Within HSE06 on r²SCAN geometries, a metal with a share of the trapped electrons at an O vacancy holding one H (charge -1; with two electrons trapped on metals) in amorphous indium-zinc oxide (1:5 In:Zn) (remark: such values missed their lab check; a learned potential made the glass; most sites may ionize in a larger cell; some sites include a lasting rearrangement of the glass; most sites are probably less stable than at charge +1) is found to have a size of the quadrupole coupling C_Q of ⁶⁷Zn (mean over the 13 sites where it's bonded to 3 O) of 18.4 MHz.